With HSE06 on r2SCAN geometries, we obtain for a Zn atom (neighbours O at 1.90, 1.93, 1.95 and 2.36 Å; H at 1.74 Å; nearest metal Ga at 2.96 Å; 1.74 Å from the defect) at an O vacancy holding two H (charge +1; as two H on metals; the missing O was bonded to 2 Ga and 1 Zn; nearest metals Ga at 1.8 Å, Ga at 2.2 Å, Zn at 2.3 Å, Ga at 2.9 Å and Ga at 3.2 Å) in a-GaZnO (Ga:Zn = 5:1) (remark: a learned potential made the glass; the structure isn't a minimum in HSE06; the isotropic part lacks core polarization; this form is never the stable one in HSE06) an isotropic ⁶⁷Zn hyperfine coupling constant of -34.9 MHz, a ⁶⁷Zn hyperfine tensor eigenvalue closest to zero of -10.1 MHz, an intermediate-magnitude principal value of the ⁶⁷Zn hyperfine tensor of -45.2 MHz and a principal value of A(⁶⁷Zn) with the largest magnitude of -49.4 MHz.
Calculations on a Si atom (bonded to 4 O at 1.57 to 1.77 Å; 3.4 Å from the defect's centre; 4.5 Å into the amorphous SiO2 from the interface) at an O vacancy (charge +2; 2.7 Å into the amorphous SiO2 from the interface) in a stack of a-SiO2 on monolayer MoS2 with PBEsol ΔSCF on HSE06+D3(BJ) geometries (remark: atoms' shifts narrowly missed their lab check; one small model of the interface; atoms move off their sites; not converged with the cell's size; the frozen core made Si's shifts 12% too large in test molecules) yield a Si 2p core-electron binding energy shift (ΔCEBE), zeroed at the interior average of the amorphous SiO2 film without the defect of 1.56 eV, a Si 2p initial-state shift with respect to the average binding energy in the interior of the amorphous SiO2 without the defect of 1.72 eV and a final-state term in ΔEB(Si 2p), taking the interior mean of the defect-free amorphous SiO2 as zero of -0.16 eV.
With DFT (PBEsol), we obtain for a 5-atom Pt cluster on β-Si3N4(10-10) with 4.5 NH2 and 4.5 NH per nm² (lowest form found, unreacted with the surface) (remark: the same calculation in r2SCAN+rVV10 missed its lab check; an atom lies within the surface; may include a change of the surface itself; a lower flat form between the capping groups may have been missed; the flat form isn't level) a −E_form per atom of the adsorbed cluster, relative to isolated adatoms (positive = stable) of 1.17 eV.
With r2SCAN meta-GGA, we obtain for Si-site Ge at the Si-core 30° partial (Shockley type, basal plane) in SiC (carborundum) (No. 186) (4H polytype, Burgers vector 1/3⟨1-100⟩, line along ⟨11-20⟩, glide plane (0001), core structure: glide set, with its core atoms paired along the line, one defect per 12.3 Å of line) a dNN(Ge) at the dislocation core, q = 0 of 1.92 Å, a Löwdin charge on Ge at the dislocation core in charge state 0 of 0.60 e, a separation between the most favourable binding site and the centre of the dislocation core in charge state 0 of 0.4 Å and a percentage excess in Voronoi volume, in the pristine core, at its preferred site in charge state 0 of 11.1 %.
With r2SCAN+rVV10, we obtain for a shorted capacitor of tetragonal (P42/nmc) ZrO2 (100) between Rh(110) electrodes (8 cation planes thick, clamped to the polar phase's lattice, pseudocubic indices, fourfold axis in the plane along the polar phase's long axis, fcc Rh strained to fit the film, abrupt single-domain model) (remark: not checked against measurements) an out-of-plane polarization change ΔPz from cubic fluorite to the film-center structure at zero field of 0.2 μC cm⁻², a mid-film electric displacement of 0.2 μC cm⁻² and a through-thickness strain in the middle of the film relative to bulk strained to the same in-plane lattice of 0.2 %.
Calculations on polar orthorhombic (Pca21) HfO2 with Y on 6.25% of the cation sites and V on 6.25% of the cation sites (stress-free, one Hf28Y2V2O64 SQS, monodomain, 1 = long axis, 3 = polarization direction with fluorite as the nonpolar reference) with r2SCAN+rVV10 (remark: not checked against measurements; functionals disagree widely) yield a d33 piezoelectric coefficient of 0.9 pm/V and a film piezoelectric modulus d33,f under substrate clamping, along c of -3.36 pm/V.
With rev-vdW-DF2, we obtain for the band of the symmetric N-C stretch of CH3 bonded to N (one mode per cell) at the reacting site after the step SiMe3(NMe2) → SiMe3* + NMe2* on bare monoclinic HfO2(-111) (1.3 nm² cell) (remark: not checked against measurements; the product may have lower forms) an IR intensity per cell with the field normal to the surface of 45 km/mol.
With r2SCAN with half a core hole, we obtain for an O atom (of a hydroxyl; neighbours Zn at 1.99 Å (which has 4 O), Ga at 2.05 Å (6 O), Zn at 2.08 Å (5 O); H at 0.969 Å; 0.97 Å from the defect) at interstitial H (charge +1; as a hydroxyl; nearest metals Zn at 2.3 Å, Ga at 2.5 Å, Zn at 2.5 Å, In at 2.7 Å and Ga at 2.9 Å) in amorphous In-Ga-Zn-O (In:Ga:Zn = 2:1:2) (remark: such values missed their lab check; a learned potential made the glass) an oxygen K-edge absorption threshold shift ΔE relative to the same atom in the absence of the defect of 1.79 eV and a shift of the intensity-weighted mean energy of the O K-edge absorption vs. the same atom with the defect absent of 1.23 eV.